Simulation summary

Q: What does r2SCAN+rVV10 give for the 1T-Nb2CS2(0001) surface?
A: The workfunction is 5.79 eV.

Task: estimate the DFT (r2SCAN) result for the orthorhombic Fe5Pt6Ge(100) surface in Immm.
Answer: workfunction 4.82 eV